Computed values

Within GGA-PBEsol, Zn solute at the Σ5(210)[001] STGB in bcc W (area per solute atom of 0.90 nm²) (remark: the same calculation in r2SCAN missed its lab check) is found to have a segregation energy at the most stable site, relative to a substitutional site in bulk W (negative = favorable segregation) of -1.13 eV.